beta-silicon carbide, Ge incorporated on the Si sublattice (GeSi), neutral charge state, defect density 1×10²⁰ cm⁻³; PBEsol (partly with r2SCAN force constants) + T-matrix and Boltzmann transport (remark: the same calculation in r2SCAN missed its lab check); mean phonon-defect scattering rate from the mass change alone (2 THz): 0.22 ns⁻¹; mean phonon-defect scattering rate from the mass change alone (3 THz): 1.5 ns⁻¹; mean phonon-defect scattering rate from the mass change alone (4 THz): 7.1 ns⁻¹; mean phonon-defect scattering rate from the mass change alone (6 THz): 140 ns⁻¹; mean phonon-defect scattering rate from the mass change alone (8 THz): 94 ns⁻¹; mean phonon-defect scattering rate from the mass change alone (12 THz): 49 ns⁻¹